First-principles data

LDA on r2SCAN+rVV10 geometries run on a free-standing (10-10) film of 12 cation layers cut from α (corundum, R-3c) Al2O3, indexed on a 4.8 × 4.8 × 13.0 Å cell, with 2 × (O replaced by 2 F) on each face per 62 Å² cell (remark: not checked against measurements) finished: γ_surf (mean of both faces, relative to the crystal and free HF and H2O at 0 K) = 1.17 J/m^2, energy relative to the bulk α (corundum, R-3c) phase and free HF and H2O at 0 K = 186.5 meV per cation, formation energy of the F-substituted slab from the clean slab and HF with loss of H₂O, per O replaced by 2 F (negative if favourable) = -2.752 eV, absolute difference in E_vac between the top and bottom surfaces = 0.68 eV
one-shot HSE06 on r2SCAN+rVV10 orbitals and geometries run on t-Hf₀.₅Zr₀.₅O₂ (110) slab in vacuum (P42/nmc, 6 cation layers), indexed on a 3.6 × 3.6 × 5.2 Å cell, Hf and Zr in alternate planes, in-plane lattice relaxed, with areas as cut, bare (remark: not checked against measurements) finished: γ_surf (mean of both faces) = 1.72 J/m^2, ΔE vs. bulk monoclinic (P21/c) = 594.8 meV per cation, relative energy of the parent bulk polymorph, referenced to bulk monoclinic P21/c = 125.9 meV per cation
r2SCAN+rVV10 run on free-standing (111) slab of polar orthorhombic (Pca21) ZrO₂ with 5 cation layers, polar axis ∥ c, O→N substitution on the (+) face and H⁺ added on the (−) face, 1 each per cell (46 Å²) (remark: not checked against measurements) finished: γ_surf (mean of both faces, relative to the crystal and free NH3 and H2O at 0 K) = 1.69 J/m^2, relative energy (references: monoclinic P21/c bulk, free NH₃ and free H₂O, 0 K) = 516.8 meV per cation, relative energy of the parent bulk polymorph, referenced to bulk monoclinic P21/c = 34.8 meV per cation, energy change relative to the clean slab per surface charge pair added, with NH₃ uptake and H₂O release (negative if favourable) = 0.565 eV
optB88-vdW//rev-vdW-DF2 run on (101) Ni₂Si surface (space group Pnma), outer planes as cut: Si/Ni/Ni/Si at depths of 0.0/0.3/1.1/1.4 Å, axes: 5.0 × 3.7 × 7.0 Å (remark: not checked against measurements) finished: γ_surf (at mid-range chemical potentials) = 2.27 J/m^2
one-shot HSE06 on r2SCAN+rVV10 orbitals and geometries run on isolated TiO₂(101) slab of 4 cation layers cleaved from bulk anatase (I41/amd), 2×1 supercell, 1 H₂O adsorbed on each surface per 39 Å² cell (remark: the same calculation in r2SCAN+rVV10 missed its lab check) finished: γ_surf (mean of both faces, relative to the crystal and free H2O at 0 K) = 0.28 J/m^2, [E(slab + n H₂O) − E(bare slab) − n E(H₂O)]/n = -0.717 eV
PBEsol on r2SCAN+rVV10 geometries run on t-HfO₂ (110) slab in vacuum (P42/nmc, 2 cation layers), Miller indices referred to a 3.6 × 3.6 × 5.2 Å cell, 2 H₂O adsorbed per 26 Å² surface cell on each side (remark: the same calculation in r2SCAN+rVV10 missed its lab check) finished: γ_surf (mean of both faces, relative to the crystal and free H2O at 0 K) = -0.31 J/m^2
optB88-vdW//rev-vdW-DF2 run on ZrSi2 (space group Cmcm), (111) surface, outer planes as cut: Si/Si2/Si/Zr at depths of 0.0/0.8/1.6/1.7 Å, axes: 3.7 × 14.8 × 3.7 Å (remark: not checked against measurements) finished: γ_surf (at mid-range chemical potentials) = 2.01 J/m^2
r2SCAN+rVV10 run on unsupported (100) thin film of β-phase (C2/m) Ga₂O₃ with a thickness of 6 cation layers, 2×1 slab with HF adsorbed on both sides, 2 per 35 Å² on each, indexed to a 12.2 × 3.0 × 5.8 Å cell (remark: not checked against measurements) finished: γ_surf (mean of both faces, relative to the crystal and free HF at 0 K) = -0.12 J/m^2, energy relative to the bulk β (C2/m) phase and free HF at 0 K = -23.1 meV per cation, [E(slab + n HF) − E(bare slab) − n E(HF)]/n = -1.119 eV